With r²SCAN+rVV10, we obtain for monolayer InSe on Pd(110) a vacuum level (VL) shift due to the added sheet of -0.056 eV.

Calculations on SrAu₂Sn₂ (space group I4/mmm) with r2SCAN meta-GGA yield a magnitude of CQ(Au) of 79.2 MHz and a highest Au NQR frequency of 39.6 MHz.

With r2SCAN meta-GGA, we obtain for Na₂PdC₂ (space group P3̄m1) (for T = 300 K) a κ-weighted median phonon lifetime for transport along the least conductive direction of 9.5 ps.

With HSE06 + spin-orbit coupling, we obtain for mobile holes (h⁺) in Rb₂SnAs₂ (space group Ibam) a Seebeck coefficient (1e+18 cm⁻³ doping, 300 K) of 539 μV K⁻¹, a Seebeck coefficient (1e+19 cm⁻³ doping, 300 K) of 343 μV K⁻¹, a Seebeck coefficient (1e+20 cm⁻³ doping, 300 K) of 165 μV K⁻¹ and a Seebeck coefficient (1e+21 cm⁻³ doping, 300 K) of 68 μV K⁻¹.

With r²SCAN + spin-orbit coupling, we obtain for Ti₄Mn₃Ir (space group Pmmm) an Ir orbital moment for magnetization along the b axis of 0.023 Bohr magnetons and an iridium orbital moment m_orb for S ∥ c of 0.021 Bohr magnetons.

With r²SCAN + spin-orbit coupling, we obtain for SrYAuSe₃ (space group P2₁/m) (remark: The undoped crystal's own electrons and holes change the coefficient by 10 μV/K or more up to 10¹⁹ per cm³ at 600 K and up to 10¹⁹ at 900 K, and the second set's often at heavier doping and lower temperature too. Those values, of which some even have their sign reversed, hang on the gap, and on giving electrons and holes the same relaxation time. r2SCAN usually makes a gap too narrow. HSE06 gives these bands a gap of 0.91 eV) an intrinsic thermopower along the most conductive direction at room temperature of 0 μV K⁻¹.

With r²SCAN+rVV10, we obtain for HgAuAsS₃ (space group Cc) a main component Vzz of the EFG tensor at Hg of -57.6 ×10²¹ V/m², a Hg-site field-gradient asymmetry parameter of 0.29, a magnitude of CQ(Hg) of 539 MHz, a highest Hg NQR frequency of 273 MHz, a main component Vzz of the EFG tensor at Au of -39.7 ×10²¹ V/m² and an Au-site field-gradient asymmetry parameter of 0.45.

Calculations on the 189Os Mössbauer spectrum of K2OsBr6 (space group I4/mmm) with r²SCAN+rVV10 yield an osmium nuclear quadrupole coupling e²Qq of 23.65 mm/s, a main component Vzz of the EFG tensor at Os of 33.2 ×10²¹ V/m² and an Os-site field-gradient asymmetry parameter of 0.00.

With r²SCAN + spin-orbit coupling, we obtain for Mn₂Ni₂IrPtAl₂ (space group P4̄m2) a manganese orbital moment m_orb for S ∥ c of 0.030 Bohr magnetons, an iridium orbital moment m_orb for S ∥ c of 0.033 Bohr magnetons, a platinum orbital moment m_orb for S ∥ c of 0.043 Bohr magnetons, an aluminum orbital moment m_orb for S ∥ c of -0.005 Bohr magnetons, a Mn orbital moment for magnetization along the a axis of 0.028 Bohr magnetons and an Ir orbital moment for magnetization along the a axis of 0.040 Bohr magnetons.

Calculations on Mg₃Pt₂Zn₄ (space group P3̄m1) with r2SCAN meta-GGA yield a main component Vzz of the EFG tensor at Pt of -1.09 ×10²¹ V/m² and a Pt-site field-gradient asymmetry parameter of 0.00.

With r2SCAN meta-GGA, we obtain for CaLa₆Zn₂ (space group C2/m) a main component Vzz of the EFG tensor at Ca of 1.12 ×10²¹ V/m², a Ca-site field-gradient asymmetry parameter of 0.41, a magnitude of CQ(Ca) of 1.11 MHz, a highest Ca NQR frequency of 0.233 MHz, a main component Vzz of the EFG tensor at Zn of 1.22 ×10²¹ V/m² and a Zn-site field-gradient asymmetry parameter of 0.36.

With r2SCAN meta-GGA, we obtain for Mg₃IrIn₃Ge₂ (space group P6̄2m) a magnitude of CQ(Ir) of 341 MHz and a highest Ir NQR frequency of 171 MHz.

With r2SCAN meta-GGA, we obtain for La2PtSi (space group P21/m) a main component Vzz of the EFG tensor at Pt of 42.0 ×10²¹ V/m² and a Pt-site field-gradient asymmetry parameter of 0.28.

With r2SCAN meta-GGA, we obtain for the 193Ir Mössbauer spectrum of Ca3Ni6IrB2 (space group R-3m) a ΔEQ(Ir) of -5.65 mm/s, a main component Vzz of the EFG tensor at Ir of -36.6 ×10²¹ V/m² and an Ir-site field-gradient asymmetry parameter of 0.00.

With DD-RSH-CAM, we obtain for C_Sb in Ti₂Pd₂AlSb (space group I4̄2d) a (0/+) donor level above the valence band of 0.08 eV.

Calculations on CrNi₆Rh (space group P6̄m2) with r²SCAN + spin-orbit coupling yield a chromium orbital moment m_orb for S ∥ c of -0.002 Bohr magnetons, a rhodium orbital moment m_orb for S ∥ c of 0.069 Bohr magnetons, a Cr orbital moment for magnetization along the a axis of -0.003 Bohr magnetons and a Rh orbital moment for magnetization along the a axis of 0.073 Bohr magnetons.

With r²SCAN + spin-orbit coupling, we obtain for mobile holes (h⁺) in C₁₈H₂₄CdN₁₀O₆ (space group P1̄) (remark: The holes are so heavy that they may hop rather than move in bands, which the calculation assumes) a max. power factor/τ (T = 600 K) of 3.8 ×10¹⁰ W/(m K² s) and a max. power factor/τ (T = 900 K) of 3.8 ×10¹⁰ W/(m K² s).

With r2SCAN meta-GGA, we obtain for BeZnGe2As4 (space group I-4) an rms vibrational amplitude of arsenic in the c direction at 298 K of 0.081 angstrom and a square root of the mean-square displacement (MSD) of As along an axis normal to c at 298 K of 0.082 angstrom.

With r²SCAN+rVV10 with HSE06 band edges, we obtain for Mn_Sc in Sr₃ScP₃ (space group P2₁/c) (at the allowed chemical potentials that minimize its formation energy) (remark: further charges may be stable) a formation energy E_f of the defect with charge +2 for a Fermi level at the top of the valence band of -0.30 eV, a formation energy E_f of the defect with charge +1 for a Fermi level at the top of the valence band of 0.06 eV and a formation energy E_f of the defect with charge 0 for a Fermi level at the top of the valence band of 0.73 eV.

Calculations on V_W in β-WO₃ (space group Pbcn) (at the allowed chemical potentials that minimize its formation energy) with r²SCAN with HSE06 band edges (remark: further charges may be stable) yield a formation energy E_f of the defect with charge +2 for a Fermi level at the top of the valence band of 4.70 eV, a formation energy E_f of the defect with charge +1 for a Fermi level at the top of the valence band of 6.20 eV, a formation energy E_f of the defect with charge 0 for a Fermi level at the top of the valence band of 7.79 eV, a formation energy E_f of the defect with charge -1 for a Fermi level at the top of the valence band of 9.37 eV and a formation energy E_f of the defect with charge -2 for a Fermi level at the top of the valence band of 11.21 eV.

With r2SCAN meta-GGA, we obtain for CuAuTe₂Se₂ (space group P2/c) a main component Vzz of the EFG tensor at Au of 21.7 ×10²¹ V/m² and an Au-site field-gradient asymmetry parameter of 0.30.

With r²SCAN with HSE06 band edges, we obtain for Tiᵢ in ZrO₂ (space group Pca2₁) (at the allowed chemical potentials that minimize its formation energy) (remark: further charges may be stable) a formation energy E_f of the defect with charge +1 for a Fermi level at the top of the valence band of -0.52 eV.

With r²SCAN + spin-orbit coupling, we obtain for Hf₄FeCo₂ (space group R3̄m) a magnetocrystalline anisotropy constant of 0.16 MJ/m³ and a magnetocrystalline anisotropy (MCA) of 0.040 meV per magnetic atom.

Calculations on the (Sr_La–Ca_La) defect complex in rhombohedral perovskite LaAlO₃ with HSE06 hybrid DFT yield a pair binding energy for Ca_La⁻ + Sr_La⁻ -> (Ca_La–Sr_La)²⁻ (energy released on pairing) of -0.15 eV.

With r²SCAN + spin-orbit coupling, we obtain for mobile holes (h⁺) in Sb₃SeS₃ (space group P1̄) (remark: The undoped crystal's own electrons and holes change the coefficient by 10 μV/K or more up to 10²¹ per cm³ at 300 K, up to 10²¹ at 600 K and up to 10²¹ at 900 K, and the second set's often at heavier doping and lower temperature too. Those values, of which some even have their sign reversed, hang on the overlap, and on giving electrons and holes the same relaxation time. r2SCAN can close a real gap. HSE06 gives these bands no gap) a Seebeck coefficient (1e+21 cm⁻³ doping, 600 K) of -9 μV K⁻¹.

Calculations on mobile holes (h⁺) in ZrSe₅ (space group Cmcm) with HSE06 + spin-orbit coupling yield a Seebeck coefficient (1e+18 cm⁻³ doping, 900 K) of -13 μV K⁻¹.

With r2SCAN meta-GGA, we obtain for BaMgPt₂Ga (space group I4̄m2) a main component Vzz of the EFG tensor at Pt of -19.0 ×10²¹ V/m² and a Pt-site field-gradient asymmetry parameter of 0.97.

With r²SCAN with HSE06 band edges, we obtain for C_O in Al₁₇O₂₁N₃ (space group P1) (Wyckoff site 1a, x = 0.15, y = 0.9, z = 0.17) (remark: further charges may be stable) a zero-phonon transition energy for hole capture by the q = -2 defect of 3.65 eV, a structural relaxation energy after a defect of charge -2 captures a hole of 1.25 eV, an average phonon energy for hole capture in charge state -2 of 79 meV, a lower bound on the HR factor for hole capture at charge -2 of 15.7, a crossing-point barrier for nonradiative multiphonon hole capture by the center in charge state -2 of 1.15 eV and a PL band maximum ħω_max for radiative capture of a VBM hole in charge state -2 of 2.40 eV.

With r²SCAN+rVV10, we obtain for ordered CdTe₀.₅S₀.₅ (space group R3m) a √⟨u²⟩ per Cartesian component for Cd at 0 K of 0.049 angstrom, a √⟨u²⟩ per Cartesian component for Te at 0 K of 0.044 angstrom and a √⟨u²⟩ per Cartesian component for S at 0 K of 0.055 angstrom.

Calculations on Nb on Zr's site in CaZrV2O8 (space group I-4m2) with r²SCAN with HSE06 band edges yield a (0/+) donor level above the valence band of 3.24 eV and a (0/+) donor level below the conduction band of 0.74 eV.

Calculations on cubic Laves phase MgCu₂ with r²SCAN+D3 yield a bulk elastic modulus of 111 GPa. When it is measured, the bulk modulus is 88 GPa (single crystal, 300 K, adiabatic, from single-crystal elastic constants).

With r2SCAN meta-GGA, we obtain for CuAuIn (space group Imma) a magnitude of CQ(Au) of 371 MHz, a highest Au NQR frequency of 186 MHz and an In-site field-gradient asymmetry parameter of 0.10.